D03 Fe₃Ni by GGA-PBE → calculated density 8.05 g cm⁻³, energy relative to the most stable decomposition products 65 meV/atom, cohesive energy (E_coh) 4.84 eV atom⁻¹, DOS(EF) 1.14 per eV per atom
CuInSnS4 in Imma by r²SCAN → formation energy from the elements -0.6 eV atom⁻¹
rhombohedral Al₂(BO₃)F₃ in R32 by HSE06 → calculated direct band gap 7.08 eV, calculated density 3.29 g cm⁻³, energy relative to the most stable decomposition products 314 meV/atom
trigonal Li₂MnTeO₆ in P-31c by r²SCAN+U → max. atomic moment 2.59 Bohr magnetons, Js 0.00 T, energy by which FM order is favored over the best competing order -3 meV per magnetic atom
tetragonal Li₂BeH₄ in I-42d by r²SCAN → formation energy from the elements -0.3 eV atom⁻¹
orthorhombic Sr₃NiTaO₇ in Cmcm by r²SCAN+U → V/N 13 Å^3/atom
tetragonal Y₃Sc₉Ge₄ in P4mm by r²SCAN → formation energy from the elements -0.6 eV atom⁻¹
cubic CsPtBr₃ in Pm-3m by r²SCAN → shear modulus 22 GPa, Young modulus 57 GPa